A Zn atom (bonded to 4 O at 1.86 to 2.12 Å) in amorphous InGaZnO4 of low density (5.24 g/cm³) (defect-free, quenched sample 3) was studied in r²SCAN with semicore states (remark: such values missed their lab check; a learned potential made the glass), where its QCC C_Q for Zn-67 equals 25.9 MHz.